Compound & Symmetry & Functional & Volume per atom [Å³/atom] \\
\hline
Ta3Al & Pm-3n & r²SCAN & 17.4 \\
CdZn$_4$O$_5$ & Cmc2$_1$ & HSE06 & 12.7 \\